Computed values

Formula	Symmetry	System	Theory	Remark	Work function φ [eV]	measured
In3AsSb2	C2/m	(100) surface, 9.1 Å film	r²SCAN	-	4.38	-
Rh5Zn(101) surface	P4/mmm, tetragonal	t_film = 5.2 Å	r²SCAN	-	4.71	-
Sc2TaNbGe2	-	(001) film, about 15 Å thick, with Hf for the outermost Sc	HSE	-	2.89	-
rutile VO2	P42/mnm	(001) surface, 4.2 Å film	DFT-LDA	doubtful: the result may owe much to the strain of another method's geometry	5.24	VO2 (P21/c): work function 4.81 eV